The Ca_Al defect in wurtzite AlN (space group P6_3mc) (defect charge of -1) was studied in DFT-r2SCAN, where its radial distance R of the 3 nearest N atoms from Ca equals 2.19 Å, its stretching force constant between calcium and each of its 3 nearest nitrogen atoms equals 8.7 eV/Å², its separation between calcium and its 4th closest neighboring nitrogen atom equals 2.25 Å and its bond-stretching force constant k between Ca and its 4th closest N atom equals 6.8 eV/Å².